Calculated properties

RPBE-D3//r2SCAN+rVV10 run on ClF3 on the fully Si–OH terminated 4H-SiC(0001) surface, molecular adsorption, coverage 1.02 nm⁻² (remark: not checked against measurements; an idealized termination) finished: adsorption energy E_ads (negative = exothermic) = -0.35 eV
RPBE-D3//r2SCAN+rVV10 run on atomic Cl adsorbed on amorphous SiO2 with 4.1 F per nm², θ = 0.69 nm⁻² (remark: not checked against measurements; one small patch, and a learned potential made the glass; the surface is metastable, as it has a lower form) finished: adsorption energy E_ads (negative = exothermic) = -0.32 eV, E(adsorbate/surface) − E(surface) − ½E(Cl2) = 0.98 eV
r2SCAN+rVV10 run on NO adsorbed on Cl-terminated Si(100)-(2×1) with one Cl per dimer atom, molecular adsorption, coverage 0.85 nm⁻² (remark: not checked against measurements; the gap nearly closes, so it's sensitive to the cell and method; at best metastable, as a reacted form is lower in r2SCAN+rVV10) finished: adsorption energy E_ads (negative = exothermic) = -0.11 eV
HSE06-D3//r2SCAN+rVV10 run on SiH2I2 adsorbed on fluorinated β-Ga2O3(010), with 2.9 terminal F and 8.7 bridging F per nm², coverage 0.73 per nm², intact (remark: not checked against measurements; the surface is metastable, as it has a lower form; at best metastable, as a reacted form is lower in r2SCAN+rVV10) finished: adsorption energy E_ads (negative = exothermic) = -1.17 eV
RPBE//rev-vdW-DF2 run on MoH2Cp2 adsorbed on Si-terminated hexagonal MoSi2(10-11) (remark: the same calculation in rev-vdW-DF2 missed its lab check) finished: E_ads (negative if bound) = 0.03 eV, E_f [reference phases: Mo(s), CH4(g), H2(g)] = 13.14 eV
RPBE//rev-vdW-DF2 run on N2H4 on CH2CHCH2-precovered Rh(111) (3.0 CH2CHCH2/nm²), in-plane cell area 1.01 nm² (remark: the same calculation in rev-vdW-DF2 missed its lab check on clean surfaces) finished: E_ads (negative if bound) = 0.04 eV, change in adsorbate binding energy from the clean surface (positive = weakened, negative = strengthened) = 0.64 eV
optB88-vdW//rev-vdW-DF2 run on Si-terminated PtSi(011) slab (axes b < a < c) carrying adsorbed CO (remark: the same calculation in rev-vdW-DF2 missed its lab check) finished: E_ads (negative if bound) = -0.61 eV, formation energy taking CH4(g), H2O(g) and H2(g) as reference states = 2.02 eV
rev-vdW-DF2 run on AlCl3 adsorbed on bare TaC(100), coverage 0.78 per nm², intact (remark: the same calculation in r2SCAN+rVV10 missed its lab check; counts from the monomer, though the vapour can be largely dimers) finished: adsorption energy E_ads (negative = exothermic) = -2.65 eV
RPBE//rev-vdW-DF2 run on AlCpI2 adsorbed on Al-terminated θ-CuAl2(001) (remark: the same calculation in rev-vdW-DF2 missed its lab check; an adsorbate has partly split) finished: E_ads (negative if bound) = -1.04 eV, formation energy w.r.t. Al(s) + CH4(g) + HI(g) + H2(g) = 3.58 eV
RPA@PBEsol//r2SCAN+rVV10 run on acetic acid adsorbed on β-Si3N4(0001) with 6.0 OH and 6.0 NH per nm², molecular adsorption, coverage 0.67 nm⁻² (remark: not checked against measurements; the surface is metastable, as it has a lower form) finished: adsorption energy E_ads (negative = exothermic) = -0.66 eV
rev-vdW-DF2 run on trisilylamine adsorbed on bare θ-TaN(0001), ending in Ta, coverage 1.12 per nm², intact (remark: the same calculation in r2SCAN+rVV10 missed its lab check; the surface is metastable, as it has a lower form; at best metastable, as a reacted form is lower in r2SCAN+rVV10) finished: adsorption energy E_ads (negative = exothermic) = -7.16 eV
rev-vdW-DF2 run on CH2NH adsorbed on Si-terminated C49-TiSi2(021) (axes a < c < b) (remark: this method missed its lab check; the surface itself rearranges) finished: E_ads (negative if bound) = -1.91 eV, formation energy taking CH4(g), NH3(g) and H2(g) as reference states = 0.50 eV
vdW-DF2 run on PH3 adsorbed on the clean Mo(110) surface, molecular adsorption, coverage 0.89 nm⁻² (remark: the same calculation in r2SCAN+rVV10 missed its lab check; at best metastable, as a reacted form is lower in r2SCAN+rVV10) finished: adsorption energy E_ads (negative = exothermic) = -0.21 eV
RPA@PBEsol//r2SCAN+rVV10 run on H2O on the TiN(111) surface passivated by a complete layer of NH where the next N layer would be, molecular adsorption, coverage 1.08 nm⁻² (remark: not checked against measurements; an idealized termination) finished: adsorption energy E_ads (negative = exothermic) = -0.22 eV
rev-vdW-DF2 run on Si2H6 adsorbed on Si-terminated HfSi(210) (axes b < c < a) (remark: this method missed its lab check) finished: E_ads (negative if bound) = -1.70 eV, formation energy referenced to gas-phase SiH4 and H2 = -1.59 eV
RPBE run on atomic Br adsorbed on bare CoSi2(111), ending in a Si-Co-Si trilayer, θ = 0.91 nm⁻² (remark: not checked against measurements) finished: adsorption energy E_ads (negative = exothermic) = -2.43 eV, E(adsorbate/surface) − E(surface) − ½E(Br2) = -1.31 eV
ωB97M-V//r2SCAN+rVV10 run on SiH3(NMe2) adsorbed on bare InP(110), coverage 0.68 per nm², intact (remark: the same calculation in r2SCAN+rVV10 missed its lab check) finished: adsorption energy E_ads (negative = exothermic) = -1.16 eV
optB88-vdW//rev-vdW-DF2 run on NbCp(CO)4 adsorbed on Si-terminated NbSi2(10-12) (remark: the same calculation in rev-vdW-DF2 missed its lab check; some starts fell apart, so it may be short-lived) finished: E_ads (negative if bound) = -1.50 eV, formation energy w.r.t. Nb(s) + CH4(g) + H2O(g) + H2(g) = 10.96 eV
ωB97M-V//r2SCAN+rVV10 run on CF3COOH on amorphous Si2N2O with NH2, OH and NH surface densities of 1.7, 3.4 and 3.4 nm⁻², molecular adsorption, coverage 0.85 nm⁻² (remark: not checked against measurements; one small patch, and a learned potential made the glass; the surface is metastable, as it has a lower form; at best metastable, as a reacted form is lower in r2SCAN+rVV10) finished: adsorption energy E_ads (negative = exothermic) = -0.99 eV
r2SCAN+rVV10//rev-vdW-DF2 run on CO adsorbate on the Al/Ir-terminated IrAl(110) facet (remark: the same calculation in rev-vdW-DF2 missed its lab check) finished: E_ads (negative if bound) = -2.42 eV, formation energy taking CH4(g), H2O(g) and H2(g) as reference states = 0.65 eV
RPBE-D3//r2SCAN+rVV10 run on EtOH adsorbed on hydroxylated monoclinic HfO2(001), with 7.6 bridging OH per nm², molecular adsorption, coverage 0.95 nm⁻² (remark: not checked against measurements) finished: adsorption energy E_ads (negative = exothermic) = -0.95 eV
HSE06-D3//r2SCAN+rVV10 run on TiCl4 over fluorinated c-In2O3(111) (bixbyite, 3.4 F_br per nm²), molecular adsorption, coverage 0.56 nm⁻² (remark: not checked against measurements; a bond of the surface opens) finished: adsorption energy E_ads (negative = exothermic) = -2.39 eV
rev-vdW-DF2//r2SCAN+rVV10 run on SiH4 adsorbed on bare GaN(10-10), coverage 1.01 per nm², intact (remark: not checked against measurements; at best metastable, as a reacted form is lower in r2SCAN+rVV10) finished: adsorption energy E_ads (negative = exothermic) = -0.43 eV
r2SCAN+rVV10 run on WCl5 on bare TiO2 anatase (101), molecular adsorption, coverage 0.86 nm⁻² (remark: not checked against measurements) finished: adsorption energy E_ads (negative = exothermic) = -2.22 eV
optB88-vdW//rev-vdW-DF2 run on AlH3 adsorbate on the Al/Co-terminated CoAl(110) facet (remark: the same calculation in rev-vdW-DF2 missed its lab check) finished: E_ads (negative if bound) = -3.43 eV, formation energy from bulk Al and gaseous H2 = -2.22 eV
rev-vdW-DF2//r2SCAN+rVV10 run on SiMe2Cl2 adsorbed on bare α-Al2O3(0001), molecular adsorption, coverage 0.73 nm⁻² (remark: not checked against measurements; at best metastable, as a reacted form is lower in r2SCAN+rVV10) finished: adsorption energy E_ads (negative = exothermic) = -0.97 eV
rev-vdW-DF2//r2SCAN+rVV10 run on Ta(NMe2)5 adsorbed on bare AlN(10-10), molecular adsorption, coverage 0.59 nm⁻² (remark: not checked against measurements; partly dissociated, with a bond stretched by over 18%; at best metastable, as a reacted form is lower in r2SCAN+rVV10) finished: adsorption energy E_ads (negative = exothermic) = -2.76 eV
HSE06-D3//r2SCAN+rVV10 run on AlMe2Cl on the 2×1-reconstructed Ge(100) surface, H-terminated with one H on each dimer atom, molecular adsorption, coverage 0.78 nm⁻² (remark: not checked against measurements; counts from the monomer, though the vapour can be largely dimers) finished: adsorption energy E_ads (negative = exothermic) = -0.82 eV
r2SCAN+rVV10 run on benzene adsorbed on bare Co(0001), molecular adsorption, coverage 1.19 nm⁻² (remark: this method missed its lab check) finished: adsorption energy E_ads (negative = exothermic) = -1.79 eV
RPBE//rev-vdW-DF2 run on AlH2Cl adspecies on the Al termination of RuAl(100) (remark: the same calculation in rev-vdW-DF2 missed its lab check) finished: E_ads (negative if bound) = -1.94 eV, E_f [reference phases: Al(s), HCl(g), H2(g)] = -2.14 eV
optB88-vdW//rev-vdW-DF2 run on CO2* on Al/Ni-terminated NiAl(110) precovered with 4.3 CO/nm², in-plane cell area 0.94 nm² (remark: the same calculation in rev-vdW-DF2 missed its lab check on clean surfaces) finished: E_ads (negative if bound) = -0.79 eV, change in adsorbate binding energy from the clean surface (positive = weakened, negative = strengthened) = -0.05 eV
r2SCAN+rVV10//rev-vdW-DF2 run on Ru(PF3)5 adsorbed on Ru(0001) precovered with 2.5 I per nm², 1.59 nm² cell (remark: the same calculation in rev-vdW-DF2 missed its lab check on clean surfaces; the layer has a lower arrangement that the search missed; the search may have missed a lower arrangement of the layer) finished: E_ads (negative if bound) = -0.97 eV, change in adsorbate binding energy from the clean surface (positive = weakened, negative = strengthened) = -0.18 eV